Simulation summary

## SnTaSe2(11-20) (P-6m2, no. 187), 8.5 Å film
r2SCAN+SOC results
work function: 4.27 eV

## AlAuTi (P-6m2, no. 187)
LDA results
calculated bandgap: 0.00 eV

## CaS2O6, substitutional scandium on the calcium site (Sc(Ca)) in a sheet, 1 in 4
PBEsol results
ΔE_sub: 2.33 eV

## VOF (Pnma, no. 62)
PBEsol results
calculated occupied-unoccupied gap: 0.000 eV